First-principles data

Calculations on ZnYScSSe3 (P1, triclinic) (on the lattice of ZnScInSSe3) with r2SCANh yield a calculated band gap of 2.82 eV.
Calculations on Ca2Li3 (P-3m1) with DFT (r2SCAN) yield a ρ$_0$ × λ (∥ c) of 14.63 10⁻¹⁶ Ω m².
Calculations on zinc-blende CdS (F-43m) (-0.5% uniaxial strain along [001]) with Stillinger-Weber (force field) yield an E(ε) − E(0) of 0.172 meV atom⁻¹ and a uniaxial stress (+ tensile, − compressive) of -0.443 GPa.
Calculations on La$_3$Al$_2$ (Immm, no. 71) with DFT (PBEsol) yield a polycrystalline longitudinal elastic wave velocity v$_l$ of 3.887 km s⁻¹, a S-wave velocity of the polycrystalline material of 2.169 km s⁻¹ and a Debye temperature from elastic constants of 237.3 K.
With optB88-vdW, we obtain for NbSnSeTe$_3$ (P3m1, no. 156) a DOS within ~0.2 eV of E$_F$ of 0.840 states/eV per atom.
With DFT (LDA), we obtain for HfZr3Pd2 (P4mm) (at 8 GPa) a cell volume per atom of 17.9 Å³ per atom.
With DFT (r2SCAN), we obtain for cubic perovskite barium metasilicate an electron effective mass m* of 0.25 m₀.
With PET-OMat-S (machine-learned potential), we obtain for Ta3NbGa2B2 (Cm) a cell volume per atom of 15.3 Å³ per atom.
Calculations on wurtzite BP (P63mc) (+1.6% uniaxial strain along [11-20]) with CAM-B3LYP yield a calculated band gap of 4.70 eV. Experimentally, unstrained BP (zinc blende, F-43m) has a band gap of 2.0 eV.
Calculations on Zr$_3$TiN$_2$ (Amm2, no. 38) with hybrid DFT (HSE06) yield a DOS within ~0.4 eV of E$_F$ of 0.367 states/eV per atom, a highest Gamma-point phonon wavenumber of the calculated cell of 568.0 cm^-1 and an alloy formation enthalpy from the Pnnm parent compounds Zr$_2$N and Ti$_2$N of 41.65 meV atom⁻¹.
With PET-OMat-S (machine-learned potential), we obtain for PbZn$_3$Te$_2$Se$_2$ (Cmm2, no. 35) an E$_f$ of -0.46 eV/atom.
With HISS+SOC, we obtain for Pb$_5$S$_4$Se (R$\bar{3}$m, no. 166) a cell volume per atom of 26.6 Å³ per atom.
Calculations on Cd$_3$Mg$_2$Te$_5$ (Imm2, no. 44) with DFT (PBEsol) (remark: without LO-TO splitting) yield a highest-frequency Γ mode without LO–TO splitting of 261 cm^-1.
With hybrid DFT (HSE06), we obtain for TaZnAg (P4/nmm, no. 129) (in the unit cell of TaAuAg) a DOS within ~0.2 eV of E$_F$ of 0.452 states/eV per atom.
Calculations on Mo3AsP2 (P-6m2) (on the lattice of Ta3AsP2) with DFT (r2SCAN) yield an ab-plane electron-phonon resistivity at room temperature of 21.15 micro-ohm cm, a phonon-limited electrical resistivity ρ$_c$ at room temperature of 16.35 micro-ohm cm, a λ of 0.350 and a mean free path l$_e$ of conduction electrons at room temperature of 6.578 nm.
With PET-OMat-S (machine-learned potential), we obtain for Ag4TiTeS3 (Cm) an isotropic shear modulus μ (Hill approximation) of 14.37 GPa, a Young's modulus E in the Hill approximation of 38.41 GPa, a highest Gamma-point phonon wavenumber of the calculated cell of 376.4 cm^-1, an alloy formation enthalpy from the I$\bar{4}$2m parent compounds Ag$_4$TiTe$_4$ and Ag$_4$TiS$_4$ of 3.996 meV atom⁻¹, a Poisson's ratio ν$_H$ in the Hill approximation of 0.336 and a polycrystalline longitudinal elastic wave velocity v$_l$ of 3.305 km s⁻¹.
With PET-OMAD-S (machine-learned potential), we obtain for Al$_4$N$_3$P (Pm, no. 6) ((001) biaxial strain, ε = +1.5%) a lowest zone-center optical phonon frequency (negative if imaginary) of 167.0 cm^-1.
Calculations on cubic strontium chloride ((111) biaxial strain, ε = -2.4%) with DFT (PBEsol) (remark: without LO-TO splitting) yield a highest-frequency Γ mode without LO–TO splitting of 188 cm^-1.
Calculations on Lu$_2$TeSeH$_2$ (P$\bar{6}$m2, no. 187) with HISS yield a calculated band gap of 2.54 eV.
With DFT (r2SCAN), we obtain for Co3GeAl2 (P4/mmm) (remark: without LO-TO splitting) a highest-frequency Γ mode without LO–TO splitting of 384 cm^-1.
Calculations on V$_4$Ni (C2/m, no. 12) with DFT (PBEsol) yield a DOS within ~0.2 eV of E$_F$ of 1.117 states/eV per atom.
Calculations on Ta$_4$AlGe (I422, no. 97) with vdW-DF2 yield an E$_f$ of -0.15 eV/atom.
With DFT (PBEsol), we obtain for Pt2Zn2Ge (P-3m1) a cell volume per atom of 16.1 Å³ per atom.
With DFT (r2SCAN), we obtain for BaCa3Te4 (Cmmm) a cell volume per atom of 35.4 Å³ per atom.
With hybrid DFT (HSE06), we obtain for orthorhombic Ti$_3$Sn a DOS within ~0.2 eV of E$_F$ of 0.774 states/eV per atom.
Calculations on MgGeAs2 (I-42d) with DFT (LDA) yield a cell volume per atom of 24.2 Å³ per atom.
With AM05, we obtain for CsK$_3$Au$_2$Bi$_2$ (Pm, no. 6) a cell volume per atom of 37.9 Å³ per atom.
Calculations on ilmenite-type zinc metatitanate (R$\bar{3}$, no. 148) (+2.25% [0001] uniaxial strain) with DFT (r2SCAN) yield a cell volume per atom of 10.4 Å³ per atom.
Calculations on SrCaSc4O8 (F-43m) with DFT (PBEsol) yield a bulk elastic modulus of 140 GPa.
With DFT (r2SCAN), we obtain for BeSiSb$_2$ (I$\bar{4}$2d, no. 122) a cell volume per atom of 24.6 Å³ per atom.
Calculations on Co2LiSn (Fm-3m) with rMS-RPBEl yield a cell volume per atom of 12.8 Å³ per atom.
With DFT (PBEsol), we obtain for Pt$_3$RhCu$_2$Al$_6$ (I4mm, no. 107) ((001) biaxial strain, ε = +1%) (remark: without LO-TO splitting) a highest-frequency Γ mode without LO–TO splitting of 344 cm^-1.